DFT results

* vacancy-ordered double perovskite Cs2SnBr6 (Fm-3m): HSEsol theoretical minimum vertical band gap 2.438 eV
* Li2PbSbBi (P4mm): PET-OMAD-S (machine-learned potential) enthalpy of formation -0.11 eV atom⁻¹
* Co₁₆Hf₆Si₇ (Fm-3m, #225): PBE enthalpy of formation -0.69 eV atom⁻¹
* Hg₂Sr (P6/mmm, #191): PBEsol enthalpy of formation -0.57 eV atom⁻¹